Simulation summary

(110) CsVCl6 surface in #216, 14.2 Å slab | r²SCAN+SOC (remark: doubtful: it includes the strain energy of another functional's geometry) | surface energy 0.05 J/m2
Au3Cu in P63/mmc, (10-11) surface, 10.1 Å film | SevenNet-l3i5 (machine-learned potential) | surface energy 0.94 J/m2
(100) Au3Ag2In2 surface in #12, 17.7 Å slab | PBEsol | surface energy 0.78 J/m2
strontium arsenide (Sr3As2) in #71, (100) face, 9.1 Å slab | PBEsol | surface energy 0.73 J/m2
(001) Au2Ag3 surface in #71, 14.3 Å slab | r²SCAN | surface energy 1.02 J/m2
AgCdInS3 in Cm, (010) surface, 8.1 Å film | PET-OMat-S (machine-learned potential) | surface energy 0.31 J/m2
CoPt in P4/nmm, (100) surface, 10.7 Å film | MEAM (force field) | surface energy 2.22 J/m2
SrSbO2Cl in P21/m, (010) surface, 4.2 Å film | SCAN+rVV10 (remark: doubtful: it includes the strain energy of another functional's geometry) | surface energy 0.49 J/m2
(11-20) Co2Ag2Cu surface in #160, 6.6 Å slab | PBEsol | surface energy 1.44 J/m2
(110) MgGa surface in #63, 11.0 Å slab | HSE06 (remark: doubtful: it includes the strain energy of another functional's geometry) | surface energy 0.72 J/m2
Cs2PdAuO4 in Amm2, (010) surface, 13.0 Å film | BEEF-vdW (remark: doubtful: it includes the strain energy of another functional's geometry) | surface energy 0.22 J/m2
(110) Cu2SnSSe2 surface in #36, 11.8 Å slab | PBEsol | surface energy 0.36 J/m2